First-principles data

Formula & Symmetry & Case & Functional & Result \\
\hline
LiDyPd₆O₈ & Pm3̄ & (100) facet & the study of adsorption in BEEF-vdW (on RPBE's structures) & standard deviation of the hydrogen adsorption energy over the BEEF-vdW ensemble 0.18 eV; standard deviation of the sulfur adsorption energy over the BEEF-vdW ensemble 0.28 eV; BEEF-vdW ensemble uncertainty in the adsorption energy difference between H and S 0.36 eV \\
Zr₂IrZn & P2₁/m & (101̄) facet & the study of adsorption in BEEF-vdW (on RPBE's structures) & standard deviation of the hydrogen adsorption energy over the BEEF-vdW ensemble 0.08 eV \\
A15 Zr₃Hg & - & (211) facet & the study of adsorption in BEEF-vdW (on RPBE's structures) & standard deviation of the hydrogen adsorption energy over the BEEF-vdW ensemble 0.08 eV \\
MoSi2-type Zr₂Pd & I4/mmm & (001) facet & the study of adsorption in BEEF-vdW (on RPBE's structures) & standard deviation of the hydrogen adsorption energy over the BEEF-vdW ensemble 0.09 eV \\
Au₂CdBi & P6̄m2 & (101̄0) facet & the study of adsorption in BEEF-vdW (on RPBE's structures) & standard deviation of the hydrogen adsorption energy over the BEEF-vdW ensemble 0.10 eV; standard deviation σ_BEEF of the binding energy of adsorbed CO 0.07 eV; BEEF-vdW ensemble spread of the difference between the H* and CO* binding energies 0.08 eV \\
Ni₂Ta₉S₆ & P6̄2m & (101̄0) facet & the study of adsorption in BEEF-vdW (on RPBE's structures) & standard deviation of the hydrogen adsorption energy over the BEEF-vdW ensemble 0.12 eV \\
TaIrSi & Pnma & (210) facet & the study of adsorption in BEEF-vdW (on RPBE's structures) & standard deviation of the hydrogen adsorption energy over the BEEF-vdW ensemble 0.07 eV \\
TaNiB & Cmcm & (111) facet & the study of adsorption in BEEF-vdW (on RPBE's structures) & standard deviation of the hydrogen adsorption energy over the BEEF-vdW ensemble 0.05 eV; standard deviation σ_BEEF of the binding energy of adsorbed CO 0.17 eV; BEEF-vdW ensemble spread of the difference between the H* and CO* binding energies 0.13 eV \\
PdPt8 & I4/mmm & (301) surface & the study of adsorption in BEEF-vdW (on RPBE's structures) & standard deviation of the hydrogen adsorption energy over the BEEF-vdW ensemble 0.09 eV; standard deviation of the sulfur adsorption energy over the BEEF-vdW ensemble 0.30 eV; BEEF-vdW ensemble uncertainty in the adsorption energy difference between H and S 0.23 eV \\
ScFeGe & P6̄2m & (112̄1) facet & the study of adsorption in BEEF-vdW (on RPBE's structures) & standard deviation of the hydrogen adsorption energy over the BEEF-vdW ensemble 0.08 eV; standard deviation of the nitrogen adsorption energy over the BEEF-vdW ensemble 0.30 eV; BEEF-vdW ensemble uncertainty in the adsorption energy difference between H and N 0.24 eV \\
Mn2CoSn & Imm2 & (112) surface & the study of adsorption in BEEF-vdW (on RPBE's structures) & standard deviation of the hydrogen adsorption energy over the BEEF-vdW ensemble 0.06 eV; standard deviation of the nitrogen adsorption energy over the BEEF-vdW ensemble 0.30 eV; BEEF-vdW ensemble uncertainty in the adsorption energy difference between H and N 0.27 eV \\
PaNi₄Pt & F4̄3m & (110) facet & the study of adsorption in BEEF-vdW (on RPBE's structures) & standard deviation of the hydrogen adsorption energy over the BEEF-vdW ensemble 0.07 eV; standard deviation of the sulfur adsorption energy over the BEEF-vdW ensemble 0.20 eV; BEEF-vdW ensemble uncertainty in the adsorption energy difference between H and S 0.15 eV \\
A15 Nb₃Au & - & (211) facet & the study of adsorption in BEEF-vdW (on RPBE's structures) & standard deviation of the hydrogen adsorption energy over the BEEF-vdW ensemble 0.06 eV \\
Ti₆N & P3̄1m & (21̄1̄1) facet & the study of adsorption in BEEF-vdW (on RPBE's structures) & standard deviation of the hydrogen adsorption energy over the BEEF-vdW ensemble 0.08 eV \\
HfMoN & P4/nmm & (001) surface, slab: large & the study of adsorption in BEEF-vdW (on RPBE's structures) & standard deviation of the hydrogen adsorption energy over the BEEF-vdW ensemble 0.20 eV \\
Ti₄NiSi₄ & Pnma & (021) facet, slab: large & the study of adsorption in BEEF-vdW (on RPBE's structures) & standard deviation of the hydrogen adsorption energy over the BEEF-vdW ensemble 0.08 eV; standard deviation σ_BEEF of the binding energy of adsorbed OH 0.22 eV; BEEF-vdW ensemble spread of the difference between the H* and OH* binding energies 0.16 eV \\
WPt₂ & Immm & (110) facet & the study of adsorption in BEEF-vdW (on RPBE's structures) & standard deviation of the hydrogen adsorption energy over the BEEF-vdW ensemble 0.09 eV \\
Nb₇B₄C₄ & Immm & (001) facet & the study of adsorption in BEEF-vdW (on RPBE's structures) & standard deviation of the hydrogen adsorption energy over the BEEF-vdW ensemble 0.21 eV; standard deviation σ_BEEF of the binding energy of adsorbed OH 0.27 eV; BEEF-vdW ensemble spread of the difference between the H* and OH* binding energies 0.11 eV \\
SrAu₅ & P6/mmm & (112̄1) facet & the study of adsorption in BEEF-vdW (on RPBE's structures) & standard deviation of the hydrogen adsorption energy over the BEEF-vdW ensemble 0.15 eV; standard deviation σ_BEEF of the binding energy of adsorbed OOH 0.46 eV; BEEF-vdW ensemble spread of the difference between the H* and OOH* binding energies 0.53 eV \\
Nb2MoB2 & P4/mbm & (201) surface & the study of adsorption in BEEF-vdW (on RPBE's structures) & standard deviation of the hydrogen adsorption energy over the BEEF-vdW ensemble 0.05 eV; standard deviation σ_BEEF of the binding energy of adsorbed CO 0.12 eV; BEEF-vdW ensemble spread of the difference between the H* and CO* binding energies 0.09 eV \\
L12 FePt₃ & - & (111) facet & the study of adsorption in BEEF-vdW (on RPBE's structures) & standard deviation of the hydrogen adsorption energy over the BEEF-vdW ensemble 0.11 eV; standard deviation of the oxygen adsorption energy over the BEEF-vdW ensemble 0.19 eV; BEEF-vdW ensemble uncertainty in the adsorption energy difference between H and O 0.20 eV \\
HfPt8 & I4/mmm & (301) surface & the study of adsorption in BEEF-vdW (on RPBE's structures) & standard deviation of the hydrogen adsorption energy over the BEEF-vdW ensemble 0.07 eV; standard deviation of the sulfur adsorption energy over the BEEF-vdW ensemble 0.25 eV; BEEF-vdW ensemble uncertainty in the adsorption energy difference between H and S 0.24 eV \\
Ta2GaC MAX phase & P63/mmc & (0001) surface & the study of adsorption in BEEF-vdW (on RPBE's structures) & standard deviation of the hydrogen adsorption energy over the BEEF-vdW ensemble 0.07 eV \\
Ni₄Ta₂O₉ & P3̄c1 & (0001) facet & the study of adsorption in BEEF-vdW (on RPBE's structures) & standard deviation of the hydrogen adsorption energy over the BEEF-vdW ensemble 0.14 eV; standard deviation of the oxygen adsorption energy over the BEEF-vdW ensemble 0.33 eV; BEEF-vdW ensemble uncertainty in the adsorption energy difference between H and O 0.43 eV \\